DFT results

K2PtCl3F (Amm2) was studied in r²SCAN, where its calculated density equals 3.71 g/cm3, its decomposition energy ΔEd (compound minus competing phases) equals 19 meV atom⁻¹ and its crystal binding energy relative to isolated atoms equals 3.50 eV atom⁻¹.